Formula; Functional; Remark; Thermochemical reaction threshold ΔE(0 K) [eV]
gas-phase dissociative ionization e⁻ + HfCl3(SMe) → HfCl2(SMe) + Cl⁺ + 2 e⁻; B2GP-PLYP-D3(BJ)//ωB97X-D3(BJ); not checked against measurements; 18.25